Calculated properties

DFT-HSE06 run on wurtzite GaN in P63mc, As on N's site next to Li on Ga's site, charge -1, spin 1/2, about C3v symmetry, nucleus: Ga with 4 N at 1.89 to 1.97 Å, 3.57 Å from the atom with the most spin, mean of 6 alike finished: ⁶⁹Ga nuclear quadrupole coupling eQV_zz/h = -20.2 MHz, quadrupole asymmetry parameter = 0.32, atomic spin population (Voronoi partitioning) = -0.002 electrons, s contribution to the site's PAW-sphere spin magnetisation = -0.001 electrons, p-orbital spin population in the atom's PAW sphere = -0.001 electrons